At the r²SCAN level, CaCu$_2$SiS$_4$ (I$\bar{4}$2m, no. 121) shows an ab-plane effective electron mass of 1.2 m0 and an electron effective mass m$_e$* along the c direction of 0.68 m0. At the r²SCAN+rVV10 level, NaLaSe2 (R-3m) shows an ab-plane effective electron mass of 0.61 m0 and an electron effective mass m$_e$* along the c direction of 0.60 m0. According to r²SCAN+rVV10, Ra$_2$TeSe$_2$ (I4/mmm, no. 139) has an ab-plane effective electron mass of 1.1 m0 and an electron effective mass m$_e$* along the c direction of 0.29 m0. At the r²SCAN level, Sr$_7$SnN$_6$ (Pbcn, no. 60) shows an electron m* (∥ b) of 0.27 m0, an electron effective mass m$_e$* along the c direction of 0.29 m0 and a m$_e$*[100] of 0.29 m0. At the r²SCAN level, K$_4$Tl$_3$MnO$_8$ (C2/m, no. 12) shows an electron effective mass in a direction tilted 6 degrees from the a axis of 0.33 m0, an electron m* (∥ b) of 0.38 m0 and an electron effective mass at 6° from c* of 0.51 m0. According to r²SCAN+rVV10, C$_8$H$_{14}$O$_6$ (P2$_1$, no. 4) has a m$_e$*[100] of 16 m0. According to r²SCAN+U, Ca$_2$Fe$_2$O$_5$ (Ima2, no. 46) has an electron effective mass m$_e$* along the c direction of 5.7 m0. At the r²SCAN level, Hf$_2$TiPd$_4$Sb$_4$ (I$\bar{4}$2m, no. 121) shows an ab-plane effective electron mass of 0.82 m0 and an electron effective mass m$_e$* along the c direction of 1.9 m0. At the r²SCAN+U level, PaNbMoO$_6$ (P$\bar{3}$1c, no. 163) shows an ab-plane effective electron mass of 3.8 m0 and an electron effective mass m$_e$* along the c direction of 2.7 m0. At the r²SCAN+rVV10 level, PbZrO3 (R-3) shows an ab-plane effective electron mass of 0.93 m0 and an electron effective mass m$_e$* along the c direction of 1.8 m0. At the r²SCAN level, KCrTeO6 (P312) shows an ab-plane effective electron mass of 34 m0. At the r²SCAN level, BaB2C2 (I4/mcm) shows an ab-plane effective electron mass of 0.58 m0 and an electron effective mass m$_e$* along the c direction of 1.4 m0. According to r²SCAN, KPdCmO3 (C2/m) has an electron m* (∥ b) of 0.19 m0, a m$_e$*[100] of 9.6 m0 and a m$_e$* (⊥ ab) of 37 m0. At the r²SCAN+rVV10 level, RbBiCu$_2$Cl$_6$ (R$\bar{3}$, no. 148) shows an ab-plane effective electron mass of 0.62 m0 and an electron effective mass m$_e$* along the c direction of 3.4 m0. At the r²SCAN+rVV10 level, Cs$_3$Er$_2$YS$_6$ (C2/m, no. 12) shows a m$_e$*[100] of 0.44 m0, an electron m* (∥ b) of 0.44 m0 and a m$_e$* (⊥ ab) of 0.56 m0. According to r²SCAN+U, Fe6OF11 (Amm2) has a m$_e$*[100] of 6.2 m0. At the r²SCAN+U level, KCrF$_6$ (R$\bar{3}$, no. 148) shows an ab-plane effective electron mass of 12 m0 and an electron effective mass m$_e$* along the c direction of 16 m0. According to r²SCAN, Ba$_3$Be$_2$O$_5$ (P2$_1$/c, no. 14) has an electron effective mass in a direction tilted 19 degrees from the a axis of 0.38 m0, an electron effective mass at 19° from c* of 0.72 m0 and an electron m* (∥ b) of 0.93 m0. At the r²SCAN+U level, Sr2Mn2O5 (Pbam) shows an electron effective mass m$_e$* along the c direction of 0.59 m0, an electron m* (∥ b) of 4.6 m0 and a m$_e$*[100] of 5.0 m0. At the r²SCAN level, Na4IrO5 (I4) shows an electron effective mass m$_e$* along the c direction of 0.29 m0. According to r²SCAN+rVV10, Cd3(TeO3)2Br2 (C2/m) has an electron effective mass along a direction 3° from [101] of 0.32 m0, an electron effective mass along a direction 13° from [10$\bar{1}$] of 0.98 m0 and an electron m* (∥ b) of 1.1 m0. At the r²SCAN+rVV10 level, Rb$_4$Na$_2$BiP (P$\bar{6}$m2, no. 187) shows an ab-plane effective electron mass of 0.12 m0 and an electron effective mass m$_e$* along the c direction of 0.17 m0. At the r²SCAN+rVV10 level, CsLaS$_2$ (R$\bar{3}$m, no. 166) shows an ab-plane effective electron mass of 0.57 m0 and an electron effective mass m$_e$* along the c direction of 0.61 m0. At the r²SCAN+rVV10 level, C6H10NNaO9S (P-1) shows a m$_e$* along [1$\bar{1}$0] of 13 m0 and an electron effective mass along a direction 22° from [110] of 30 m0.